Simulation summary

Calculations on a free-standing (111) slab of monoclinic (P21/c) Hf0.5Zr0.5O2 with 6 cation layers (Hf and Zr in alternate planes, bare, doped with 1 Ti for Hf per 49 Å² cell, dopants in the outermost cation layer) with r2SCAN+rVV10 (remark: this method missed its lab check) yield a segregation energy relative to the slab center (negative = favorable) of -0.352 eV per Ti.